Calculated properties

Crystal  Symmetry  System  Functional  Remark  Result
ilmenite-type O3TiZn  R-3, no. 148  -  DFT (PBEsol)  without LO-TO splitting  highest phonon wavenumber at q = 0 (without LO–TO splitting) 691 1/cm
Pb2AlNbO6  P4/mmm  +1.2% biaxial strain in the (110) plane  DFT (PBEsol)  -  strain perpendicular to the (110) plane -0.840 %